r2SCAN+rVV10 gives orthorhombic ZrSr2Te4 (space group Pbam, #55) an elastic constant (C11) of 62.5 GPa, an elastic constant (C12) of 32.1 GPa, an elastic constant (C13) of 25.2 GPa, an elastic constant (C22) of 47.4 GPa, an elastic constant (C23) of 27.6 GPa and an elastic constant (C33) of 64.6 GPa.